| crystal | case | functional | remark | defect-induced band-edge shift in cation plane 7 (referenced to EF) [eV] | defect-induced band-edge shift in cation plane 8 (referenced to EF) [eV] |
|---|---|---|---|---|---|
| a shorted capacitor of polar (Pca21) Hf0.5Zr0.5O2 (001) between Ti-ended TiN(111) electrodes | 8 cation planes thick, ordered alloy, rock-salt TiN strained to fit the film, abrupt single-domain model, polarization counted from cubic fluorite, polarized from bottom to top, with one O vacancy between cation planes 4 and 5 from the bottom, on a site that is threefold in the bulk, one per 79 Å², neutral cell, planes counted from the interface that the polarization points away from | r²SCAN+rVV10 | not checked against measurements; the film became distorted at an interface | 0.00 | 0.00 |
| shorted MIM capacitor with a wurtzite AlN(0001) dielectric and W(110) electrodes | 8 cation planes thick, bcc W strained to fit the film, abrupt single-domain model, polarized from bottom to top, with one N moved from the film's outermost layer into the electrode at the top interface, one per 42 Å², neutral cell, planes counted from the interface that the polarization points away from | r²SCAN+rVV10 | not checked against measurements | -0.77 | -0.32 |
| zero-bias MIM junction of FE Hf₀.₅Zr₀.₅O₂(001) (Pca2_1) with Pt(111) on both sides | 8 cation planes thick, ordered alloy, fcc Pt strained to fit the film, abrupt single-domain model, polarization counted from cubic fluorite, polarized from bottom to top, with one O moved from the film's outermost layer into the electrode at the top interface, one per 53 Å², neutral cell, planes counted from the interface that the polarization points away from | r²SCAN+rVV10 | not checked against measurements; the electrode is strained by up to 5.7% | -0.43 | -0.32 |
| short-circuited MIM structure (insulator: wurtzite AlN(0001), electrodes: IrAl(110)) | 8 cation planes thick, CsCl-type IrAl strained to fit the film, abrupt single-domain model, polarized from bottom to top, with one N moved from the film's outermost layer into the electrode at the top interface, one per 83 Å², neutral cell, planes counted from the interface that the polarization points away from | r²SCAN+rVV10 | not checked against measurements; the electrode is strained by up to 5.8% | -0.17 | -0.11 |
| shorted MIM capacitor with a wurtzite AlN(0001) dielectric and Mo(110) electrodes | 8 cation planes thick, bcc Mo strained to fit the film, abrupt single-domain model, polarized from bottom to top, with one N moved from the film's outermost layer into the electrode at the bottom interface, one per 42 Å², neutral cell, planes counted from the interface that the polarization points away from | r²SCAN+rVV10 | not checked against measurements | -0.03 | -0.02 |
| zero-bias MIM junction of FE Hf₀.₅Zr₀.₅O₂(001) (Pca2_1) with Ru(0001) on both sides | 8 cation planes thick, ordered alloy, hcp Ru strained to fit the film, abrupt single-domain model, polarization counted from cubic fluorite, polarized from bottom to top, with one O vacancy in the outermost layer at the bottom interface, one per 79 Å², neutral cell, planes counted from the interface that the polarization points away from | r²SCAN+rVV10 | not checked against measurements; the electrode is strained by up to 5.9% | -0.03 | 0.00 |
| zero-bias MIM junction of FE Hf₀.₅Zr₀.₅O₂(001) (Pca2_1) with Mo(110) on both sides | 8 cation planes thick, ordered alloy, bcc Mo strained to fit the film, abrupt single-domain model, polarization counted from cubic fluorite, polarized from bottom to top, with one O vacancy in the outermost layer at the bottom interface, one per 79 Å², neutral cell, planes counted from the interface that the polarization points away from | r²SCAN+rVV10 | not checked against measurements | 0.00 | 0.01 |
| shorted MFM stack of RuAl(110)/o-Hf₀.₅Zr₀.₅O₂(001) (Pca21)/RuAl(110) | 8 cation planes thick, ordered alloy, CsCl-type RuAl strained to fit the film, abrupt single-domain model, polarization counted from cubic fluorite, polarized from bottom to top, with one O vacancy in the outermost layer at the bottom interface, one per 79 Å², neutral cell, planes counted from the interface that the polarization points away from | r²SCAN+rVV10 | not checked against measurements | -0.02 | -0.01 |
| zero-bias MIM junction of FE Hf₀.₅Zr₀.₅O₂(001) (Pca2_1) with Rh(110) on both sides | 8 cation planes thick, ordered alloy, fcc Rh strained to fit the film, abrupt single-domain model, polarization counted from cubic fluorite, polarized from bottom to top, with one O vacancy in the outermost layer at the bottom interface, one per 79 Å², neutral cell, planes counted from the interface that the polarization points away from | r²SCAN+rVV10 | not checked against measurements | -0.03 | -0.01 |